crystal; space group; case; theory; remark; result
SrCaPtCuAl4; Pm; -; HSE; -; "near-Fermi-level density of states (DOS, window half-width ≈ 0.4 eV) 0.347 states/eV per atom; Sr2PtCuAl4–Ca2PtCuAl4 mixing energy (Amm2 endmembers as reference) 7.221 meV atom⁻¹"
Fe7Co; R-3m; neutral V_Fe (site 4 of 4), 32-atom supercell, Co-rich conditions; GAM; doubtful: it includes the strain energy of another functional's geometry; formation energy 2.60 eV